Calculated properties

Formula	Space group	System	Theory	Remark	Result
amorphous indium gallium zinc oxide with an atomic ratio of In:Ga:Zn = 1:3:2	-	O atom (neighbours Ga at 1.82 Å (which has 3 O), Ga at 1.91 Å (4 O), Zn at 1.96 Å (4 O); 2.69 Å from the defect) at an O vacancy with one H 2.2 Å away (charge -1; as H on metal; the missing O was bonded to 3 Ga; the metals nearest to the vacant site are Ga at 1.6 Å, Ga at 1.6 Å, Ga at 2.5 Å, Ga at 3.2 Å and Ga at 3.3 Å)	LAK on r2SCAN geometries	such values missed their lab check; a learned potential made the glass; metals trap two of the electrons, and in HSE06 such forms are almost never as stable as charge +1	C_Q(¹⁷O) 3.60 MHz; electric field gradient asymmetry parameter 0.44
Ge(111) with a full layer of Br, one on each top Ge atom	-	etch step (*Ge)3GeBr + H2O(g) + H2O(g) → (*Ge)3Ge(OH) + HBr(g) + H2O(g) (H2O replacing Br, with a second H2O as the proton's relay), surface unit cell of 1.25 nm²	r2SCAN+rVV10	not checked against measurements	combined adsorption energy of the two reactant molecules before reaction (negative = exothermic) -0.54 eV; ΔE (separated reactants → separated products) 0.67 eV; final-state energy before desorption, relative to the separated reactants -0.17 eV; total desorption energy of both gaseous products 0.84 eV
an O vacancy with added H and F near the interface of amorphous SiO2 on amorphous InGaZnO4	-	1.2 Å into the amorphous InGaZnO4 from interface 2	TASK	one site in one model; one charge is only metastable; the glass itself may hold the carrier; the same calculation in HSE06 missed its lab check	(+2/+1) charge transition level above the VBM of amorphous InGaZnO4 3.12 eV
cobalt disilicide	Fm-3m	single additional Si atom, in a Co site, the original Co pushed off it	r2SCAN + dilute-defect thermodynamics	not checked against measurements	low-temperature effective formation energy at exact stoichiometry 1.43 eV
protolytic cleavage of a ligand from Ti(CH3)Cl3 by CH3CH(CH3)OH yielding Ti(CH3CH(CH3)O)Cl3 and CH4 in the gas phase	-	-	transition-state theory with Eckart tunneling on PBE0-D3(BJ)//ωB97X-D3(BJ)	the same calculation in ωB97M-V missed its lab check on rates	common logarithm of the high-pressure limiting rate coefficient in cm³ molecule⁻¹ s⁻¹ at 100 °C -18.4; common logarithm of the high-pressure limiting rate coefficient in cm³ molecule⁻¹ s⁻¹ at 200 °C -17.9; common logarithm of the high-pressure limiting rate coefficient in cm³ molecule⁻¹ s⁻¹ at 300 °C -17.6; common logarithm of the high-pressure limiting rate coefficient in cm³ molecule⁻¹ s⁻¹ at 400 °C -17.3
CH3OH on F-precovered Ru(0001) (11.8 F/nm²)	-	1.02 nm² surface supercell	rev-vdW-DF2	-	shortest adsorbate-to-substrate O–Ru bond distance 2.07 Å; d_max(C-H) within the adsorbate 1.10 Å; length of the C–O bond in the adsorbed state 1.45 Å; length of the O–H bond in the adsorbed state 1.01 Å
(010) surface of brookite (Pbca) TiO2	-	long lattice axis a, μ_H2O of -1.0 eV relative to the gas-phase molecule's energy at 0 K, lowest termination found	r2SCAN+rVV10	not checked against measurements	adsorbed water coverage 4.3 H2O per nm²
monoclinic zirconia	P2_1/c	(Si_Zr + O_i) complex, charge +1, spin 1/2, about C1 symmetry, nucleus: Zr with 7 O at 2.06 to 2.25 Å, 3.01 Å from the atom with the most spin	HSE06 hybrid DFT	the isotropic part is numerically unsure by about 3 MHz; the isotropic part lacks core polarization	isotropic hyperfine parameter a for zirconium-91 -6.77 MHz
amorphous gallium zinc oxide with an atomic Ga:Zn ratio of 1:2	-	O atom (bonded to 1 Ga and 2 Zn; 3.60 Å from the defect) at interstitial H (charge +1; as a hydroxyl; nearest metals Zn at 2.4 Å, Zn at 2.5 Å, Ga at 2.6 Å, Zn at 2.7 Å and Ga at 3.4 Å)	HSE06 on r2SCAN geometries	such values missed their lab check; a learned potential made the glass; includes a lasting rearrangement of the glass	C_Q(¹⁷O) 4.03 MHz
amorphous indium gallium oxide with an atomic In:Ga ratio of 1:2	-	O atom (bonded to 3 Ga; 2.68 Å from the defect) at interstitial H (charge -1; as H on metal; nearest metals In at 1.7 Å, In at 2.3 Å, Ga at 3.0 Å, In at 3.1 Å and Ga at 3.1 Å)	LAK on r2SCAN geometries	such values missed their lab check; a learned potential made the glass; usually not the lowest form at this charge	C_Q(¹⁷O) 4.32 MHz
PtAl2	Fm-3m	O migration by the interstitial mechanism	r2SCAN+rVV10 on rescaled r2SCAN geometries	not checked against measurements; the lowest interstitial has a host atom off its site, which may take a high barrier to reach; in the undisturbed crystal it would dissolve less, bind to vacancies more strongly and perhaps move faster; reaching this path from the most stable site may cost more	3D migration energy barrier Em without zero-point correction 0.91 eV; Em for 3D diffusion (incl. r2SCAN ZPE) 0.90 eV
the gas-phase ligand exchange SnH2Cl2 + SiH4 → SnH3Cl + SiH3Cl	-	-	PBE0-D3(BJ)//ωB97X-D3(BJ)	not checked against measurements	enthalpy of reaction at 298 K -2.8 kJ/mol
shorted parallel-plate capacitor made of (0001)-oriented WZ Ga0.67Sc0.33N and (111)-oriented, nitrogen-terminated VN electrodes	-	8-cation-layer film, minority cations ordered in zigzag chains, NaCl-type VN electrodes strained to the film's lattice, monodomain, sharp interfaces	r2SCAN+rVV10	not checked against measurements; an electrode reconstructed	P⊥(mid-film)/P⊥(bulk) 98 %
amorphous gallium zinc oxide with an atomic Ga:Zn ratio of 5:1	-	Ga atom (bonded to 5 O; 3.24 Å from the defect) at an O vacancy with one H 2.8 Å away (charge -1; as H on metal; the missing O was bonded to 3 Ga; the metals nearest to the vacant site are Ga at 1.5 Å, Ga at 1.6 Å, Ga at 2.3 Å, Ga at 2.9 Å and Ga at 3.1 Å)	r2SCAN meta-GGA	not checked against measurements; a learned potential made the glass; metals trap two of the electrons; without the cell's charged background, about 0.2 eV higher per unit of positive charge; with the core hole its sign may differ	Ga 1s BE shift (initial state only) vs. mean Ga BE of the defect-free film -0.14 eV; initial-state chemical shift of the Ga 1s XPS binding energy from the same atom's defect-free value -0.23 eV
monoclinic hafnium oxide	P2_1/c	(Ba_Hf + H_i) complex, charge -1, atom: O with 2 Hf at 1.94 to 2.05 Å and 1 Ba at 2.38 Å, 2.4 Å from the defect	r2SCAN ΔSCF	such values missed their lab check	O 1s binding energy shift with respect to the corresponding site in the pristine bulk -0.90 eV; ΔEB(O 1s) relative to the perfect-crystal O site average -1.14 eV; initial-state term of ΔEB(O 1s) (defective minus perfect crystal, same site) -0.88 eV; screening contribution to the O 1s binding-energy shift with respect to the corresponding site in the pristine crystal -0.02 eV
Si(110), with one H on each top Si atom	-	ordered monolayer of the alkene C20H40 (Si-H* + R-CH=CH2 → Si-CH2CH2R*, R = octadecyl), 4.79 molecules per nm², 2 per cell	BEEF-vdW on rev-vdW-DF2 geometries	this kind of calculation missed its lab check; such changes were mostly too negative	vacuum level shift ΔE_vac on coating, excluding band bending -0.71 eV